{"compound": "IrAl3", "space_group": "P63/mmc", "system": "Li substituting for Ir, 25% Li", "method": "GGA-PBEsol", "electronic density of states near the Fermi level (within about 0.4 eV) [states/eV per atom]": 0.306}
{"compound": "Sr4MoWO8", "space_group": "Cmmm, no. 65", "method": "r²SCAN", "electronic density of states near the Fermi level (within about 0.4 eV) [states/eV per atom]": 0.251, "spin polarization near the Fermi level [%]": -69.99, "largest single-site spin moment (m_max) [μB]": 1.909}
{"compound": "Hf5N4", "space_group": "R-3m, no. 166", "system": "O incorporated on the N sublattice (site 2 of 2), site fraction 1/16", "method": "r²SCAN", "electronic density of states near the Fermi level (within about 0.4 eV) [states/eV per atom]": 0.398}
{"compound": "PdCuZnAl", "space_group": "P4mm, no. 99", "method": "rev-vdW-DF2", "electronic density of states near the Fermi level (within about 0.4 eV) [states/eV per atom]": 0.273}
{"compound": "RhPtAg", "space_group": "P4/nmm, no. 129", "system": "Ni incorporated on the Pt sublattice, with 25% nickel", "method": "r²SCAN", "electronic density of states near the Fermi level (within about 0.4 eV) [states/eV per atom]": 0.963}
{"compound": "ScAg3Zn8", "space_group": "P3m1, no. 156", "method": "vdW-DF2", "electronic density of states near the Fermi level (within about 0.4 eV) [states/eV per atom]": 0.387}
{"compound": "TiTaRu4Al2", "space_group": "P4/mmm, no. 123", "method": "LDA", "electronic density of states near the Fermi level (within about 0.4 eV) [states/eV per atom]": 0.626}
{"compound": "CaLaRh2", "space_group": "P4/mmm, no. 123", "system": "neutral Ca-site vacancy, supercell size: 32 atoms", "method": "HSE06", "electronic density of states near the Fermi level (within about 0.4 eV) [states/eV per atom]": 0.339}
{"compound": "Zr7CN6", "space_group": "C2/m, no. 12", "method": "r2SCAN+SOC", "electronic density of states near the Fermi level (within about 0.4 eV) [states/eV per atom]": 0.307}
{"compound": "Fr2KCdF6", "space_group": "I4/m, no. 87", "system": "S incorporated on the F sublattice (site 1 of 2), site fraction 1/18", "method": "r²SCAN", "remark": "doubtful: the average over energy may be far from the value at the Fermi level itself, and can even change the other way", "electronic density of states near the Fermi level (within about 0.4 eV) [states/eV per atom]": 0.582}
{"compound": "Mg2Ni3As", "space_group": "P63/mmc", "method": "r2SCAN-L", "electronic density of states near the Fermi level (within about 0.4 eV) [states/eV per atom]": 0.516}
{"compound": "MnCo5Al4", "space_group": "P4/mmm, no. 123", "system": "neutral Co-site vacancy (site 1 of 3), supercell size: 40 atoms", "method": "GGA-PBEsol", "electronic density of states near the Fermi level (within about 0.4 eV) [states/eV per atom]": 0.579, "spin polarization near the Fermi level [%]": 35.94, "M_tot per cell [μB]": 17.5, "largest single-site spin moment (m_max) [μB]": 2.614}
{"compound": "LaTa6Sn6", "space_group": "P6/mmm, no. 191", "system": "neutral Ta-site vacancy, supercell size: 26 atoms", "method": "HSE06", "electronic density of states near the Fermi level (within about 0.4 eV) [states/eV per atom]": 0.362}
{"compound": "SrRh2", "space_group": "P63/mmc, no. 194", "method": "HSE06", "electronic density of states near the Fermi level (within about 0.4 eV) [states/eV per atom]": 0.637}
{"compound": "MgAu8Al2", "space_group": "P-1", "method": "HSE06", "electronic density of states near the Fermi level (within about 0.4 eV) [states/eV per atom]": 0.199}
{"compound": "LaFeAl4", "space_group": "Pmma, no. 51", "system": "Pb incorporated on the Al sublattice (next to 6 Al, 2 Fe and 4 La), site fraction 1/16", "method": "GGA-PBEsol", "electronic density of states near the Fermi level (within about 0.4 eV) [states/eV per atom]": 0.527}
{"compound": "Rh3CoNi3Al7", "space_group": "P1, no. 1", "method": "r2SCAN+rVV10", "electronic density of states near the Fermi level (within about 0.4 eV) [states/eV per atom]": 0.483}
{"compound": "Zr6Ru2LiZn3", "space_group": "I4mm, no. 107", "method": "r2SCAN+SOC", "electronic density of states near the Fermi level (within about 0.4 eV) [states/eV per atom]": 0.568, "excess enthalpy over a mechanical mixture of P4/mmm Zr3RuZn2 and P4/mmm Zr3RuLi2 [meV per atom]": -24.16}
{"compound": "pentaniobium trisilicide", "space_group": "Fmmm, no. 69", "system": "Mn incorporated on the Nb sublattice (4-fold site), site fraction 1/20", "method": "GGA-PBEsol", "electronic density of states near the Fermi level (within about 0.4 eV) [states/eV per atom]": 0.456, "spin polarization near the Fermi level [%]": 4.02, "M_tot per cell [μB]": 2.214, "largest single-site spin moment (m_max) [μB]": 2.148}
{"compound": "La2Au4Al3Si", "space_group": "P-4m2, no. 115", "system": "Pt incorporated on the Au sublattice (site 1 of 3), site fraction 1/16", "method": "r2SCAN+D3(BJ)-ATM+SOC", "electronic density of states near the Fermi level (within about 0.4 eV) [states/eV per atom]": 0.463}
{"compound": "Pd6AuIn8", "space_group": "R-3, no. 148", "system": "neutral Pd-site vacancy, supercell size: 30 atoms", "method": "HISS", "electronic density of states near the Fermi level (within about 0.4 eV) [states/eV per atom]": 0.316}
{"compound": "CuPtNi2Al4", "space_group": "C2/m", "method": "HSE06", "electronic density of states near the Fermi level (within about 0.4 eV) [states/eV per atom]": 0.263}
{"compound": "Sc9Al3O2", "space_group": "P-3m1, no. 164", "system": "Sn incorporated on the Al sublattice (site 1 of 2), site fraction 1/6", "method": "GGA-PBEsol", "electronic density of states near the Fermi level (within about 0.4 eV) [states/eV per atom]": 0.857}
{"compound": "CaPdAlSi2", "space_group": "I-4m2, no. 119", "system": "As incorporated on the Si sublattice, site fraction 1/18", "method": "AM05", "electronic density of states near the Fermi level (within about 0.4 eV) [states/eV per atom]": 0.225}
{"compound": "U2SbAsSe2", "space_group": "P21/m", "method": "LDA", "electronic density of states near the Fermi level (within about 0.4 eV) [states/eV per atom]": 1.956, "spin polarization near the Fermi level [%]": 78.86, "largest single-site spin moment (m_max) [μB]": 2.070}
{"compound": "Fe2Ni3", "space_group": "C2/m, no. 12", "method": "PBEsol+SOC", "electronic density of states near the Fermi level (within about 0.4 eV) [states/eV per atom]": 0.982, "largest single-site spin moment (m_max) [μB]": 2.663, "magnitude of the largest atomic orbital magnetic moment [μB]": 0.054}
{"compound": "MgLaSn", "space_group": "P4/nmm", "method": "mBEEF", "electronic density of states near the Fermi level (within about 0.4 eV) [states/eV per atom]": 0.720}
{"compound": "Sr2PdCu3Sn4", "space_group": "P-4m2, no. 115", "system": "neutral antisite Pd on the Sn sublattice (site 2 of 3), supercell size: 30 atoms", "method": "rVV10", "electronic density of states near the Fermi level (within about 0.4 eV) [states/eV per atom]": 0.445}
{"compound": "Ni2AgAl3", "space_group": "P4/mmm, no. 123", "method": "LDA", "electronic density of states near the Fermi level (within about 0.4 eV) [states/eV per atom]": 0.328}
{"compound": "Ni5Si3", "space_group": "P63/mcm, no. 193", "system": "Al incorporated on the Ni sublattice (8-fold site), site fraction 1/20", "method": "HSE06", "electronic density of states near the Fermi level (within about 0.4 eV) [states/eV per atom]": 0.210}
{"compound": "CoNiAl12", "space_group": "P-1", "method": "MS2", "electronic density of states near the Fermi level (within about 0.4 eV) [states/eV per atom]": 0.386}
{"compound": "Y4RhAl", "space_group": "F-43m, no. 216", "system": "Ag incorporated on the Rh sublattice, site fraction 1/4", "method": "r2SCAN+SOC", "electronic density of states near the Fermi level (within about 0.4 eV) [states/eV per atom]": 0.847}